First-principles data

Task: estimate the r²SCAN result for tetragonal (P42/nmc) Hf0.5Zr0.5O2 with Er on 12.5% of the cation sites and compensating vacancies on 3.12% of the O sites (stress-free, one quasi-random Hf14Zr14Er4O62 cell) (remark: the same calculation in r2SCAN+rVV10 missed its lab check).
Answer: direction-averaged clamped-strain static permittivity 32.6, lowest principal clamped static permittivity ε^S 25.5, intermediate principal value of the clamped static dielectric tensor 35.7 and largest principal static εr at constant strain 36.7

Task: estimate the r2SCAN ΔSCF on r2SCAN+rVV10 geometries result for a C atom (bonded to 3 H and C) of intact adsorbed Si(nPr)Cl3 on pristine molybdenum (110) substrate (coverage 0.89 per nm²) (remark: its lab check passed, but had no case like this; at best metastable, as a reacted form is lower).
Answer: BE(C 1s) relative to the Fermi edge with single-line experimental calibration 284.88 eV

Task: estimate the ωB97X-D3(BJ) result for the gas-phase abstraction reaction of SiH2(CH3)2 with OH to give SiH2(CH2)(CH3) and H2O.
Answer: C–H bond distance (reacting bond, first reactant) 1.10 angstrom, MBO of the reacting C–H bond in reactant 1 0.94 and Hirshfeld partial charge on C at the reaction center of the first reactant -0.24 e

Task: estimate the ωB97M-V/SMD//B3LYP-D4 result for HF2⁻-induced splitting of the Hf–N bond in the oxidized hafnium nitride surface model Hf(OH)3-NH2 under aqueous conditions (3 further explicit waters, etchant at 1 mol/L, a path on which the metal first binds the new group) (remark: this method missed its lab check; includes the metal's uptake of water; the metal may hold too few waters).
Answer: ΔE_elec of the reactant complex vs. separated reactants -188.8 kJ/mol, electronic energy ΔE of the first TS (formation of the hafnium-fluorine bond) with the isolated reactants as zero -166.7 kJ/mol, Eel(INT1, bond intact, new non-water group on the metal) − Eel(separated reactants) -225.5 kJ/mol, ΔE‡_elec (separated reactants → TS2, Hf–F bond formation) -183.8 kJ/mol, electronic energy, with respect to the isolated reactants, of the second intermediate with the bond unbroken and a new group other than H2O bound to the metal centre -257.5 kJ/mol and electronic energy of TS3 (Hf-N bond cleavage) relative to the separated reactants -207.5 kJ/mol